First-principles data

When GeSi2N4 in R3m (-3% strain applied along the [0001] axis) is calculated with DFT (PBE), the energy relative to the unstrained cell is 16.38 meV/atom and the uniaxial stress, positive in tension is -19.57 GPa.
When ordered Sn0.5Ge0.5Sb2Te4 in Cm is calculated with HSE06@PBE (remark: doubtful: the k-points may have missed a band edge, or a crossing of bands), the theoretical smallest direct gap is 0.216 eV.
We ran MACE-MPA-0 (machine-learned potential) on PbGe3Se2Te2 in C2/m and found that its volume is 26.9 Å³ per atom.
When ordered In0.25Ga0.25Al0.5N in P-42m is calculated with DFT (PBEsol), the volume is 11.8 Å³ per atom.